Relaxed structures from a DFT study of interstitial Ni at the perfect screw dislocation in GaAs (F-43m)

They can include metastable forms and reference structures, such as a clean host or a free molecule. Learned potentials proposed many of the starting structures, and made any amorphous part.

The defect in the dipole's cell (As288Ga288Ni, charge +1, net moment 1 μB), relaxed in r2SCAN:
577
Lattice="21.2493 -19.6576 2.0034 20.655 19.6576 -2.0062 0 0 16.0337" pbc="T T T"
Ga 30.106 10.233 -0.97
As 13.846 9.339 -0.758
As 27.776 9.465 -0.754
Ga 13.839 6.883 -0.682
As 25.464 6.183 -0.562
Ga 16.158 10.177 -0.605
Ga 23.129 10.261 -0.57
As 16.154 12.635 -0.563
Ga 25.435 13.559 -0.594
As 18.514 6.118 -0.514
Ga 20.823 6.962 -0.491
As 20.815 9.418 -0.537
As 23.119 12.718 -0.51
Ga 18.466 13.475 -0.478
Ga 18.541 3.665 -0.365
As 18.453 15.93 -0.335
Ga 20.752 16.788 -0.299
Ga 40.736 0.406 0.027
As 20.668 19.235 -0.031
Ga 5.793 0.483 0.112
Ga 29.985 0.557 0.297
As 25.686 -3.657 0.383
Ga 14.122 -2.957 0.382
As 5.69 2.923 0.385
Ga 35.98 3.612 0.433
Ga 27.992 -2.804 0.457
As 33.671 2.739 0.608
Ga 8.005 3.694 0.62
As 11.853 -3.884 0.693
As 8.009 6.161 0.733
As 30.396 -6.948 0.834
Ga 11.811 -6.299 0.773
Ga 31.284 6.957 0.91
As 10.332 9.399 0.978
As 31.291 9.413 0.985
As 9.46 -6.97 1.121
Ga 10.329 6.935 1.06
Ga 32.703 -6.155 1.19
As 28.94 6.251 1.221
Ga 12.661 10.166 1.19
As 32.704 -3.67 1.289
As 12.726 2.782 1.328
Ga 28.948 3.829 1.3
Ga 26.617 10.28 1.293
As 15.021 6.082 1.364
Ga 24.302 6.999 1.449
As 17.338 9.363 1.405
As 24.297 9.455 1.419
As 26.618 12.741 1.363
Ga 14.98 13.452 1.429
Ga 7.045 -2.767 1.527
Ga 15.031 3.624 1.516
As 21.991 6.155 1.522
Ga 17.338 6.908 1.467
Ga 19.647 10.211 1.468
As 19.637 12.668 1.514
Ga 21.946 13.515 1.518
As 4.743 -3.639 1.585
Ga 35.034 -2.916 1.571
As 26.659 2.908 1.581
As 10.712 -0.57 1.658
As 19.71 2.85 1.678
Ga 22.011 3.699 1.665
As 21.906 15.967 1.678
As 34.89 -0.477 1.907
Ga 12.946 0.365 1.917
Ga 26.599 0.442 1.898
As 17.502 -0.454 2.022
As 24.334 -0.396 1.982
Ga 2.29 0.442 2.004
Ga 19.794 0.402 1.968
Ga 37.219 0.381 2.005
As 6.959 -0.332 2.096
As 20.009 -16.804 2.293
Ga 22.313 -15.951 2.308
As 22.191 -3.692 2.286
Ga 17.568 -2.905 2.274
Ga 24.489 -2.835 2.323
As 22.284 -13.498 2.445
As 19.918 -6.989 2.442
Ga 22.227 -6.145 2.445
As 15.268 -3.753 2.403
As 37.169 2.818 2.389
Ga 4.538 3.732 2.407
Ga 17.626 -12.743 2.492
Ga 24.596 -12.662 2.517
As 17.618 -10.286 2.543
As 24.59 -10.204 2.546
Ga 19.932 -9.445 2.492
Ga 15.279 -6.207 2.539
As 15.309 -13.583 2.592
As 26.897 -6.906 2.602
As 29.239 -3.629 2.6
Ga 10.613 -2.916 2.612
Ga 26.902 -9.362 2.676
As 9.176 3.012 2.722
Ga 32.472 3.635 2.745
Ga 12.965 -9.477 2.761
As 12.968 -7.028 2.774
Ga 29.221 -6.099 2.771
As 32.476 6.1 2.84
Ga 30.023 0.593 2.904
Ga 30.111 10.249 3.041
Ga 9.078 0.607 3.067
As 11.522 6.106 3.133
As 33.922 -7.036 3.187
Ga 8.29 -6.1 3.188
Ga 11.525 3.635 3.229
As 13.853 9.363 3.231
Ga 31.53 -2.905 3.311
As 30.128 2.999 3.258
Ga 13.845 6.895 3.327
Ga 27.779 7.011 3.278
As 27.783 9.466 3.271
As 8.316 -3.63 3.362
As 25.465 6.189 3.448
Ga 16.179 10.159 3.393
Ga 23.126 10.253 3.44
As 16.177 12.614 3.415
Ga 25.431 13.55 3.408
As 36.245 -3.746 3.539
As 18.506 6.11 3.499
Ga 20.818 6.954 3.517
As 20.812 9.411 3.474
As 23.117 12.708 3.498
Ga 18.484 13.471 3.53
Ga 3.552 -2.831 3.648
As 16.218 2.808 3.582
Ga 18.529 3.653 3.647
Ga 25.484 3.735 3.567
Ga 38.543 -2.893 3.678
As 23.183 2.889 3.688
As 18.44 15.928 3.665
Ga 20.743 16.794 3.716
As 38.463 -0.448 3.945
As 27.904 -0.332 3.879
As 3.389 -0.393 3.992
As 20.957 -0.424 3.997
Ga 16.263 0.368 3.966
Ga 23.233 0.441 3.968
Ga 40.758 0.408 4.001
As 20.639 19.241 3.995
As 13.936 -0.484 4.068
Ga 5.657 0.44 4.076
Ga 33.891 0.37 4.053
As 23.484 -16.769 4.288
Ga 18.828 -15.996 4.329
As 18.735 -3.728 4.293
Ga 21.033 -2.873 4.262
As 31.664 -0.583 4.328
Ga 18.759 -6.182 4.44
As 25.682 -3.639 4.39
Ga 14.078 -2.929 4.389
Ga 27.979 -2.763 4.444
As 5.711 2.908 4.396
As 18.801 -13.541 4.475
As 25.762 -13.472 4.528
Ga 21.114 -12.697 4.458
As 21.104 -10.241 4.498
Ga 23.418 -9.4 4.534
As 16.451 -7.023 4.529
As 23.405 -6.942 4.474
Ga 35.983 3.631 4.458
Ga 14.144 -12.764 4.643
Ga 16.456 -9.477 4.565
Ga 25.718 -6.098 4.563
Ga 28.076 -12.655 4.698
As 14.145 -10.312 4.714
As 28.073 -10.201 4.705
As 11.744 -3.663 4.679
As 33.675 2.783 4.65
Ga 7.999 3.83 4.681
As 30.38 -6.963 4.847
Ga 11.759 -6.148 4.774
As 7.986 6.254 4.757
Ga 30.399 -9.424 4.928
Ga 31.279 6.939 4.908
As 10.332 9.409 4.991
As 31.287 9.4 4.986
As 9.451 -6.945 5.138
Ga 10.332 6.944 5.07
Ga 32.732 -6.335 5.166
As 28.96 6.161 5.239
Ga 12.683 10.083 5.223
As 32.805 -3.863 5.3
Ga 26.605 10.29 5.299
As 12.72 2.732 5.367
Ga 28.953 3.696 5.355
As 15.015 6.069 5.374
As 17.331 9.369 5.424
As 24.293 9.449 5.43
As 26.602 12.741 5.376
Ga 15.034 13.339 5.427
Ga 35.104 -2.878 5.509
Ga 7.064 -2.81 5.501
Ga 15.028 3.602 5.534
As 21.986 6.156 5.531
Ga 17.331 6.907 5.481
Ga 24.296 6.993 5.459
Ga 19.647 10.21 5.479
As 19.64 12.669 5.528
Ga 21.953 13.52 5.527
As 4.75 -3.655 5.585
As 26.638 2.925 5.589
Ga 9.042 0.554 5.672
As 19.709 2.849 5.684
Ga 22.011 3.703 5.668
As 21.917 15.975 5.682
As 35.145 -0.472 5.947
Ga 19.777 0.4 5.945
Ga 26.736 0.487 5.863
As 17.496 -0.463 5.969
As 6.834 -0.389 6.026
As 24.434 -0.379 5.986
Ga 37.399 0.386 6.016
Ga 12.851 0.324 6.132
Ga 2.282 0.441 6.051
As 20.011 -16.805 6.296
Ga 22.314 -15.957 6.31
As 22.205 -3.682 6.303
Ga 17.558 -2.911 6.268
Ga 24.505 -2.821 6.341
As 15.26 -3.763 6.384
As 37.2 2.816 6.391
Ga 4.534 3.73 6.39
As 22.288 -13.503 6.451
Ga 17.63 -12.735 6.504
Ga 24.599 -12.662 6.526
Ga 19.936 -9.438 6.504
As 19.925 -6.983 6.455
Ga 15.275 -6.216 6.534
Ga 22.235 -6.138 6.457
As 15.315 -13.57 6.614
As 17.622 -10.278 6.557
As 24.588 -10.208 6.554
As 26.891 -6.927 6.608
As 29.214 -3.647 6.588
Ga 12.96 -9.483 6.734
Ga 26.905 -9.385 6.681
As 12.958 -7.029 6.721
As 9.171 2.868 6.655
Ga 29.203 -6.102 6.787
Ni 34.522 -4.866 6.791
Ga 10.611 -3.016 6.825
Ga 32.425 3.649 6.791
As 31.644 -0.581 6.926
As 32.458 6.11 6.853
Ga 30.106 10.233 7.046
As 10.697 -0.591 7.083
As 11.507 6.099 7.138
Ga 8.269 -6.107 7.21
Ga 31.542 -3 7.187
Ga 11.481 3.633 7.206
As 33.827 -7.078 7.28
As 30.119 2.875 7.342
Ga 13.84 6.877 7.337
Ga 27.771 7.019 7.251
As 13.848 9.341 7.273
As 27.776 9.465 7.262
As 8.273 -3.65 7.403
Ga 16.164 10.173 7.412
Ga 23.128 10.261 7.449
Ga 25.435 13.559 7.425
As 18.513 6.121 7.51
As 25.464 6.182 7.454
Ga 20.823 6.962 7.528
As 20.814 9.419 7.486
As 16.159 12.642 7.468
As 23.119 12.718 7.511
Ga 18.48 13.477 7.539
Ga 3.567 -2.824 7.65
As 16.241 2.814 7.598
Ga 25.478 3.728 7.602
As 36.225 -3.663 7.695
Ga 38.586 -2.903 7.706
As 23.174 2.888 7.693
Ga 18.54 3.668 7.655
As 18.449 15.929 7.704
Ga 20.753 16.789 7.725
Ga 33.79 0.342 7.88
Ga 23.224 0.438 7.94
As 38.45 -0.459 8.024
As 3.489 -0.381 8.005
As 20.93 -0.42 7.989
As 27.781 -0.385 7.966
Ga 16.427 0.377 7.969
Ga 40.739 0.404 8.046
As 20.666 19.235 7.99
As 14.187 -0.506 8.056
Ga 5.793 0.483 8.129
As 23.476 -16.767 8.3
Ga 18.844 -15.985 8.338
As 18.719 -3.722 8.297
Ga 21.019 -2.868 8.265
Ga 29.983 0.567 8.329
Ga 18.749 -6.177 8.447
As 25.692 -3.655 8.403
Ga 14.122 -2.957 8.398
As 5.69 2.923 8.402
As 18.81 -13.535 8.482
As 25.765 -13.471 8.54
Ga 21.121 -12.695 8.463
As 21.108 -10.242 8.506
Ga 23.42 -9.402 8.544
As 16.438 -7.016 8.538
As 23.406 -6.948 8.485
Ga 28.002 -2.804 8.49
Ga 35.982 3.613 8.451
Ga 16.446 -9.472 8.574
Ga 25.717 -6.109 8.573
As 33.671 2.746 8.625
Ga 8.005 3.694 8.638
Ga 14.13 -12.746 8.655
Ga 28.072 -12.632 8.744
As 14.124 -10.284 8.722
As 28.077 -10.181 8.73
As 11.853 -3.884 8.71
Ga 11.811 -6.299 8.79
As 8.009 6.161 8.75
As 30.381 -6.941 8.862
Ga 31.284 6.959 8.925
Ga 30.408 -9.407 8.952
As 10.332 9.4 8.999
As 31.291 9.415 9
As 9.46 -6.969 9.137
Ga 10.328 6.936 9.08
Ga 32.679 -6.142 9.25
As 28.938 6.258 9.236
Ga 12.658 10.172 9.226
As 32.698 -3.653 9.326
As 12.727 2.782 9.346
Ga 28.944 3.838 9.315
Ga 26.617 10.28 9.31
As 15.018 6.089 9.388
As 17.326 9.38 9.438
As 24.298 9.454 9.437
As 26.618 12.741 9.381
Ga 7.044 -2.767 9.544
Ga 15.03 3.629 9.535
As 21.991 6.155 9.54
Ga 17.332 6.92 9.487
Ga 24.302 6.999 9.466
Ga 19.641 10.216 9.489
As 19.628 12.672 9.542
Ga 14.966 13.463 9.453
Ga 21.94 13.515 9.539
As 4.743 -3.639 9.602
As 26.658 2.909 9.597
Ga 35.009 -2.862 9.676
As 10.712 -0.569 9.675
As 19.71 2.85 9.696
Ga 22.012 3.7 9.682
As 21.905 15.967 9.7
Ga 12.946 0.366 9.934
Ga 26.598 0.443 9.914
As 17.502 -0.454 10.039
As 24.334 -0.396 9.998
As 34.877 -0.433 9.955
Ga 2.29 0.441 10.022
Ga 19.794 0.403 9.985
Ga 37.219 0.385 10.036
As 6.959 -0.333 10.113
As 20.009 -16.805 10.311
Ga 22.314 -15.952 10.325
As 22.191 -3.692 10.303
Ga 17.568 -2.905 10.29
Ga 24.49 -2.835 10.34
As 15.268 -3.753 10.42
As 37.171 2.823 10.407
Ga 4.537 3.731 10.424
As 22.284 -13.499 10.461
Ga 17.626 -12.742 10.509
Ga 24.596 -12.662 10.535
Ga 19.932 -9.445 10.509
As 19.918 -6.989 10.458
Ga 22.226 -6.145 10.462
As 15.309 -13.582 10.609
As 17.619 -10.285 10.56
As 24.592 -10.204 10.563
As 26.898 -6.905 10.625
Ga 15.279 -6.206 10.556
As 29.259 -3.623 10.629
Ga 10.613 -2.915 10.629
Ga 26.904 -9.361 10.695
As 9.176 3.012 10.739
Ga 12.966 -9.476 10.777
As 12.969 -7.027 10.79
Ga 29.222 -6.092 10.81
Ga 32.469 3.646 10.768
Ga 30.017 0.612 10.937
As 32.475 6.108 10.855
Ga 9.077 0.607 11.084
Ga 30.112 10.25 11.057
As 33.914 -7.032 11.223
Ga 8.291 -6.1 11.205
Ga 11.524 3.638 11.246
As 11.522 6.107 11.151
As 30.122 3.016 11.273
Ga 13.84 6.914 11.349
Ga 27.779 7.013 11.295
As 13.832 9.377 11.276
As 27.784 9.467 11.288
As 8.316 -3.63 11.379
Ga 31.55 -2.902 11.391
Ga 16.151 10.19 11.422
Ga 25.43 13.549 11.425
As 18.503 6.113 11.515
As 25.466 6.19 11.465
Ga 20.816 6.956 11.533
As 20.809 9.413 11.491
Ga 23.124 10.253 11.457
As 16.143 12.649 11.459
As 23.115 12.708 11.515
As 36.222 -3.743 11.613
As 16.217 2.809 11.598
Ga 25.484 3.736 11.583
Ga 18.456 13.486 11.552
Ga 38.524 -2.894 11.722
Ga 3.551 -2.832 11.666
As 23.183 2.889 11.704
Ga 18.527 3.656 11.663
As 18.431 15.941 11.704
Ga 20.734 16.795 11.736
As 27.899 -0.331 11.896
As 3.389 -0.394 12.009
As 20.957 -0.425 12.013
As 38.458 -0.447 11.972
Ga 16.263 0.369 11.982
Ga 23.232 0.441 11.984
Ga 40.754 0.408 12.022
As 20.639 19.242 12.013
As 13.936 -0.484 12.085
Ga 5.656 0.439 12.093
Ga 33.883 0.398 12.102
As 23.483 -16.77 12.305
Ga 18.83 -15.994 12.347
As 18.734 -3.728 12.309
Ga 21.032 -2.873 12.278
As 31.657 -0.56 12.345
As 25.682 -3.639 12.407
Ga 14.078 -2.929 12.405
As 5.711 2.907 12.412
As 18.802 -13.539 12.492
As 25.762 -13.473 12.545
Ga 21.115 -12.696 12.475
As 21.104 -10.24 12.515
As 16.451 -7.022 12.545
As 23.404 -6.942 12.492
Ga 18.758 -6.181 12.457
Ga 27.98 -2.764 12.46
Ga 35.984 3.64 12.478
Ga 16.457 -9.476 12.581
Ga 23.418 -9.4 12.551
Ga 25.715 -6.097 12.583
Ga 14.144 -12.76 12.66
Ga 28.075 -12.655 12.716
As 14.145 -10.31 12.73
As 28.074 -10.202 12.722
As 11.745 -3.663 12.696
As 33.675 2.805 12.673
Ga 7.998 3.832 12.697
Ga 11.76 -6.148 12.791
As 7.987 6.254 12.773
As 30.405 -6.967 12.869
Ga 31.28 6.942 12.926
Ga 30.397 -9.423 12.952
As 10.337 9.411 13.007
As 31.287 9.401 13.003
Ga 10.332 6.952 13.084
As 9.452 -6.945 13.154
Ga 32.753 -6.294 13.221
As 32.801 -3.879 13.302
As 28.96 6.164 13.258
Ga 12.662 10.18 13.261
Ga 26.605 10.289 13.316
As 12.72 2.733 13.384
Ga 28.951 3.7 13.374
As 15.013 6.071 13.39
As 17.324 9.376 13.438
As 24.294 9.449 13.445
As 26.602 12.741 13.392
Ga 7.065 -2.811 13.517
Ga 15.028 3.605 13.55
As 21.986 6.156 13.546
Ga 17.327 6.914 13.495
Ga 24.297 6.993 13.476
Ga 19.64 10.216 13.493
As 19.631 12.674 13.542
Ga 14.979 13.447 13.466
Ga 21.945 13.52 13.542
As 4.751 -3.656 13.601
Ga 35.066 -2.945 13.625
As 26.636 2.927 13.606
Ga 9.042 0.554 13.689
As 19.709 2.848 13.698
Ga 22.011 3.703 13.684
As 21.919 15.976 13.696
Ga 26.732 0.489 13.878
As 17.497 -0.463 13.985
As 35.135 -0.497 13.962
As 6.834 -0.39 14.043
As 24.431 -0.379 14.002
Ga 19.777 0.399 13.961
Ga 37.379 0.384 14.042
Ga 12.851 0.326 14.149
Ga 2.281 0.441 14.068
As 20.01 -16.805 14.314
Ga 22.313 -15.958 14.328
As 22.202 -3.682 14.318
Ga 17.559 -2.911 14.285
As 15.26 -3.762 14.4
Ga 24.502 -2.821 14.355
As 37.197 2.816 14.408
Ga 4.533 3.73 14.406
As 22.287 -13.504 14.468
Ga 17.631 -12.731 14.521
Ga 24.598 -12.663 14.543
Ga 19.936 -9.437 14.52
As 19.923 -6.982 14.472
Ga 22.232 -6.138 14.473
As 15.317 -13.563 14.63
As 17.623 -10.276 14.574
As 24.587 -10.209 14.57
As 26.893 -6.929 14.623
Ga 15.276 -6.216 14.551
As 29.214 -3.652 14.602
Ga 26.903 -9.386 14.696
As 12.959 -7.028 14.738
As 9.171 2.868 14.671
Ga 12.96 -9.482 14.751
Ga 29.209 -6.11 14.795
Ga 10.611 -3.017 14.843
Ga 32.427 3.653 14.811
As 31.644 -0.591 14.934
As 32.458 6.113 14.872
As 10.697 -0.591 15.1
Ga 8.27 -6.107 15.227
Ga 31.548 -3.016 15.18
Ga 11.48 3.636 15.221
As 11.507 6.1 15.153
As 33.913 -7.024 15.282
Ga 27.772 7.018 15.271
As 8.273 -3.651 15.42
As 30.12 2.872 15.357
As 36.219 -3.758 15.622
As 16.242 2.812 15.613
Ga 25.478 3.729 15.62
Ga 38.518 -2.902 15.735
Ga 3.568 -2.824 15.665
As 23.174 2.889 15.71
Ga 33.797 0.337 15.882
As 38.453 -0.457 16.038
As 3.489 -0.381 16.021
As 20.93 -0.419 16.006
As 27.776 -0.384 15.98
Ga 16.427 0.376 15.985
Ga 23.223 0.439 15.957
As 14.187 -0.507 16.072
As 23.476 -16.767 16.318
As 18.719 -3.721 16.314
Ga 21.019 -2.868 16.282
Ga 18.841 -15.985 16.356
As 18.81 -13.535 16.499
Ga 21.119 -12.695 16.48
As 21.107 -10.242 16.523
As 23.404 -6.948 16.5
Ga 18.749 -6.176 16.465
As 25.764 -13.472 16.556
Ga 16.446 -9.471 16.592
Ga 23.418 -9.403 16.56
As 16.438 -7.015 16.555
Ga 25.715 -6.11 16.585
Ga 14.13 -12.745 16.673
As 14.124 -10.283 16.739
As 28.073 -10.183 16.746
Ga 28.071 -12.633 16.759
Ga 30.404 -9.413 16.958
